Computed values

We ran PBEsol ΔSCF on r2SCAN+rVV10 geometries on a C atom (in a molecule with no bond to the surface; bonded to 2 H, C and Si) of intact adsorbed (3-aminopropyl)triethoxysilane on α-cristobalite SiO2(101) with 4.9 Q³ silanols/nm² (surface concentration Γ = 0.61 nm⁻²) (remark: its lab check passed, but had no case like this) and found that its C 1s core-level binding energy (CLBE, from the surface's pre-adsorption vacuum level, aligned to one measured peak) is 289.87 eV.